orthorhombic CoNi<sub>2</sub>Si<sub>6</sub> in Immm | DFT (PBEsol) | lattice parameter a: 3.782 Å | lattice constant b: 5.334 Å | unit cell dimension c: 11.35 Å | density: 5.003 g cm⁻³ | mean nearest-neighbour (NN) spacing: 2.302 Å | minimum distance from Si to its nearest neighbors: 2.294 Å
CdSnP2 in P3m1, +1% uniaxial strain along [11-20] | DFT (PBEsol) | lattice parameter a: 4.142 Å | unit cell dimension c: 6.787 Å | density: 4.787 g cm⁻³ | mean nearest-neighbour (NN) spacing: 2.502 Å | minimum distance from Cd to its nearest neighbors: 2.486 Å | longest Cd–neighbour distance in the first coordination sphere: 2.634 Å [expt.: unstrained CdSnP2 (chalcopyrite, I-42d): density 4.853 g/cm³ (X-ray)]
FePtNi6 in P4/mmm, -4.5% biaxial strain in the (001) plane | DFT (PBEsol) | lattice parameter a: 3.391 Å | unit cell dimension c: 7.427 Å | density: 11.72 g cm⁻³ | mean nearest-neighbour (NN) spacing: 2.398 Å | minimum distance from Ni to its nearest neighbors: 2.398 Å | longest Ni–neighbour distance in the first coordination sphere: 2.573 Å
MoFeP in Pnma | DFT (PBEsol) | lattice parameter a: 5.842 Å | lattice constant b: 3.638 Å | unit cell dimension c: 6.660 Å | density: 8.577 g cm⁻³ | mean nearest-neighbour (NN) spacing: 2.273 Å | minimum distance from P to its nearest neighbors: 2.200 Å
rhombohedral La<sub>2</sub>ScFeO<sub>6</sub> in R-3, under an applied pressure of 20 GPa | r2SCAN meta-GGA | lattice parameter a: 5.449 Å | unit cell dimension c: 12.93 Å | density: 7.111 g cm⁻³ | mean nearest-neighbour (NN) spacing: 1.986 Å | minimum distance from La to its nearest neighbors: 2.386 Å | longest La–neighbour distance in the first coordination sphere: 2.723 Å
FeNiO2 in P3m1, -3.6% biaxial strain in the (0001) plane | DFT (PBE) | lattice parameter a: 2.901 Å | unit cell dimension c: 15.48 Å | density: 6.469 g cm⁻³ | mean nearest-neighbour (NN) spacing: 2.101 Å | minimum distance from Fe to its nearest neighbors: 2.097 Å | longest Fe–neighbour distance in the first coordination sphere: 2.150 Å
zinc-blende HgSe in F-43m | DFT (PBEsol) | lattice parameter a: 6.131 Å | density: 8.058 g cm⁻³ | mean nearest-neighbour (NN) spacing: 2.655 Å | minimum distance from Hg to its nearest neighbors: 2.655 Å | longest Hg–neighbour distance in the first coordination sphere: 2.655 Å [expt.: a = 6.08 Å (zincblende), density 8.26 g/cm³ (cubic)]
monoclinic TaW<sub>2</sub>Mo in P2/m, uniaxial strain ε = -2% along [010] | DFT (PBEsol) | lattice parameter a: 2.776 Å | lattice constant b: 4.397 Å | unit cell dimension c: 5.276 Å | density: 16.88 g cm⁻³ | mean nearest-neighbour (NN) spacing: 2.711 Å | minimum distance from Mo to its nearest neighbors: 2.705 Å
hexagonal Co<sub>5</sub>B<sub>2</sub>Si<sub>2</sub> in P6<sub>3</sub>/mmc | DFT (PBE) | lattice parameter a: 3.443 Å | unit cell dimension c: 18.30 Å
orthorhombic K<sub>2</sub>CoSe<sub>2</sub> in Ibam, ferromagnetic | DFT (PBEsol) | lattice parameter a: 6.892 Å | lattice constant b: 13.04 Å | unit cell dimension c: 6.089 Å | density: 3.582 g cm⁻³ | mean nearest-neighbour (NN) spacing: 2.732 Å
rhombohedral ordered Sn<sub>0.6</sub>Ge<sub>0.4</sub> in R-3m | rVV10 | lattice parameter a: 3.374 Å | unit cell dimension c: 39.40 Å | density: 6.429 g cm⁻³ | mean nearest-neighbour (NN) spacing: 3.170 Å
orthorhombic ordered Sn<sub>0.25</sub>Si<sub>0.75</sub>O<sub>2</sub> in Cmmm, uniaxial strain ε = +2.4% along [100] | DFT (PBEsol) | lattice parameter a: 6.185 Å | lattice constant b: 6.234 Å | unit cell dimension c: 5.626 Å | density: 5.067 g cm⁻³ | mean nearest-neighbour (NN) spacing: 1.813 Å | minimum distance from Si to its nearest neighbors: 1.776 Å
monoclinic ordered Si<sub>0.5</sub>Sn<sub>0.5</sub> in Cm, -1% biaxial strain parallel to (100) | DFT (PBEsol) | lattice parameter a: 14.11 Å | lattice constant b: 4.173 Å | unit cell dimension c: 7.265 Å | density: 4.625 g cm⁻³ | mean nearest-neighbour (NN) spacing: 2.470 Å | minimum distance from Si to its nearest neighbors: 2.356 Å
YCl<sub>3</sub>, freestanding sheet | DFT (PBE) | lattice parameter a: 6.949 Å | mean nearest-neighbour (NN) spacing: 2.653 Å | out-of-plane distance between the outermost atoms: 2.994 Å
tetragonal Hf<sub>2</sub>ZrSiO<sub>8</sub> in P-4m2, under an applied pressure of 1.5 GPa | DFT (PBE) | lattice parameter a: 3.485 Å | unit cell dimension c: 10.64 Å | density: 7.764 g cm⁻³ | mean nearest-neighbour (NN) spacing: 1.985 Å | average nearest-neighbor distance at the 4-coordinate Si site: 1.914 Å
monoclinic ordered Sn<sub>0.25</sub>Si<sub>0.25</sub>Ge<sub>0.5</sub> in Pm, uniaxial strain ε = +1% along [001] | DFT (PBEsol) | lattice parameter a: 7.129 Å | lattice constant b: 4.109 Å | unit cell dimension c: 10.16 Å | density: 4.889 g cm⁻³ | mean nearest-neighbour (NN) spacing: 2.466 Å | minimum distance from Sn to its nearest neighbors: 2.599 Å
trigonal In<sub>2</sub>GaAl<sub>3</sub>N<sub>6</sub> in P31m, uniaxial strain ε = -1.2% along [0001] | DFT (PBE) | lattice parameter a: 5.706 Å | unit cell dimension c: 5.294 Å | density: 5.165 g cm⁻³ | mean nearest-neighbour (NN) spacing: 1.947 Å | minimum distance from N to its nearest neighbors: 1.879 Å | longest N–neighbour distance in the first coordination sphere: 2.183 Å
Ta2Nb3N5 in P-6m2 | DFT (PBEsol) | lattice parameter a: 2.929 Å | unit cell dimension c: 14.31 Å | density: 11.09 g cm⁻³ | mean nearest-neighbour (NN) spacing: 2.213 Å
orthorhombic VNbO<sub>4</sub> in Cmmm, +1% biaxial strain parallel to (010) | DFT (PBEsol) | lattice parameter a: 6.634 Å | lattice constant b: 6.629 Å | unit cell dimension c: 2.984 Å | density: 5.261 g cm⁻³ | mean nearest-neighbour (NN) spacing: 1.983 Å | minimum distance from O to its nearest neighbors: 1.976 Å
cubic ordered Sc<sub>0.75</sub>Al<sub>0.25</sub>N in P-43m | DFT (PBEsol) | lattice parameter a: 4.733 Å | density: 3.412 g cm⁻³ | mean nearest-neighbour (NN) spacing: 1.997 Å
tetragonal Ru<sub>5</sub>Cu<sub>2</sub>Al<sub>7</sub> in P4/mmm | r2SCAN meta-GGA | lattice parameter a: 3.021 Å | unit cell dimension c: 20.21 Å | density: 7.392 g cm⁻³ | mean nearest-neighbour (NN) spacing: 2.556 Å | minimum distance from Ru to its nearest neighbors: 2.508 Å | longest Ru–neighbour distance in the first coordination sphere: 3.021 Å
orthorhombic Mo<sub>3</sub>VS<sub>2</sub>Te<sub>6</sub> in Pmm2, -1.5% biaxial strain parallel to (010) | rev-vdW-DF2 | lattice parameter a: 3.400 Å | lattice constant b: 14.00 Å | unit cell dimension c: 5.879 Å | density: 6.934 g cm⁻³ | mean nearest-neighbour (NN) spacing: 2.596 Å | minimum distance from Te to its nearest neighbors: 2.645 Å
hexagonal Ho<sub>3</sub>PtNi<sub>2</sub>Si<sub>3</sub> in P-62m | DFT (PBE) | lattice parameter a: 6.861 Å | unit cell dimension c: 3.821 Å
hexagonal Cs<sub>2</sub>Pt in P6<sub>3</sub>/mmc | DFT (PBEsol) (remark: doubtful) | lattice parameter a: 5.656 Å | mean nearest-neighbour (NN) spacing: 3.440 Å
hexagonal ScFe<sub>5</sub> in P6/mmm, under an applied pressure of 2 GPa | DFT (PBE) | lattice parameter a: 4.805 Å | unit cell dimension c: 3.933 Å | density: 6.845 g cm⁻³ | mean nearest-neighbour (NN) spacing: 2.466 Å | minimum distance from Fe to its nearest neighbors: 2.403 Å | longest Fe–neighbour distance in the first coordination sphere: 2.406 Å
orthorhombic TiMo<sub>3</sub>N<sub>2</sub> in Imm2, +2% biaxial strain parallel to (001) | DFT (PBE) | lattice parameter a: 4.330 Å | lattice constant b: 4.348 Å | unit cell dimension c: 7.859 Å | density: 8.164 g cm⁻³ | mean nearest-neighbour (NN) spacing: 2.069 Å | minimum distance from Mo to its nearest neighbors: 2.071 Å
Hf4Co7Ge6 in Im-3m | DFT (PBE) | lattice parameter a: 7.839 Å | density: 10.77 g cm⁻³ | mean nearest-neighbour (NN) spacing: 2.511 Å
hexagonal Rb<sub>4</sub>PCl in P-6m2, under an applied pressure of 2 GPa | DFT (PBEsol) | lattice parameter a: 5.528 Å | unit cell dimension c: 7.012 Å | density: 3.654 g cm⁻³ | mean nearest-neighbour (NN) spacing: 3.240 Å | minimum distance from P to its nearest neighbors: 3.192 Å | longest P–neighbour distance in the first coordination sphere: 3.602 Å
HfTiO4 in C2/m, +1.5% uniaxial strain along [010] | DFT (PBEsol) | lattice parameter a: 10.67 Å | lattice constant b: 3.936 Å | unit cell dimension c: 7.729 Å | density: 6.377 g cm⁻³ | mean nearest-neighbour (NN) spacing: 1.963 Å | minimum distance from Hf to its nearest neighbors: 2.029 Å [expt.: unstrained HfTiO4 (Pbcn): density 7.21 g/cm³]
tetragonal Cu<sub>3</sub>VO<sub>4</sub> in I-42m, under an applied pressure of 4 GPa | DFT (PBE) | lattice parameter a: 4.546 Å | unit cell dimension c: 8.946 Å | density: 5.489 g cm⁻³ | mean nearest-neighbour (NN) spacing: 1.868 Å
corundum-type In<sub>2</sub>O<sub>3</sub>, uniaxial strain ε = -3% along [0001] | DFT (PBEsol) | lattice parameter a: 5.551 Å | unit cell dimension c: 14.08 Å | density: 7.360 g cm⁻³ | mean nearest-neighbour (NN) spacing: 2.123 Å | minimum distance from In to its nearest neighbors: 2.123 Å | longest In–neighbour distance in the first coordination sphere: 2.250 Å [expt.: unstrained In2O3 (hexagonal, R-3c): density 7.311 g/cm³; unstrained In2O3 (α, corundum, R-3c): a = 5.487, c = 14.51 Å]
cubic PbHfO<sub>3</sub>, under an applied pressure of 3 GPa | DFT (PBEsol) | lattice parameter a: 4.103 Å | density: 10.43 g cm⁻³ | mean nearest-neighbour (NN) spacing: 2.221 Å | minimum distance from O to its nearest neighbors: 2.051 Å | longest O–neighbour distance in the first coordination sphere: 2.051 Å | volume strain ε<sub>V</sub>: -1.595 %